| compound | space group | theory | result |
|---|---|---|---|
| ordered RuSn₀.₅Si₀.₅ | No. 123 | hybrid DFT (HSE06) | theoretical band gap 0.00 eV |
| C₁₂H₁₆Cl₂CuN₄O₄ | No. 14 | r2SCAN+rVV10 | copper site moment 0.69 μB |
| C₂Ga₂Mn₃V | No. 156 | DFT (r2SCAN) | ρλ figure of merit along the worst transport axis 160 ×10⁻¹⁶ Ω m² |
| Ag₄Ce₃Sn₄ | No. 71 | DFT (r2SCAN) | maximum sphere-projected spin moment 1.07 μB |
| La3MgZn4 | R-3m | DFT (r2SCAN) | ratio of absorption cross-section to particle volume for a small sphere suspended in water at wavelengths of 400 to 700 nm 20 μm²/μm³; ratio of absorption cross-section to particle volume for a small sphere suspended in water at wavelengths of 700 to 1350 nm 4.6 μm²/μm³ |
| Co₅Mn | No. 65 | DFT (r2SCAN) | G-modulus 109 GPa; modulus of elasticity in tension 273 GPa; Poisson coefficient 0.26; density 8.53 g cm⁻³; incompressibility K 188 GPa; universal elastic anisotropy (AU) 0.89 |
| LiTaN2 | C2/c | DFT (r2SCAN) | mean atoms-in-molecules (AIM) charge on Li 0.89 e; mean atoms-in-molecules (AIM) charge on Ta 2.63 e; mean atoms-in-molecules (AIM) charge on N -1.76 e |
| Al₆Ga₂Pt | No. 71 | DFT (r2SCAN) | bulk modulus 92 GPa |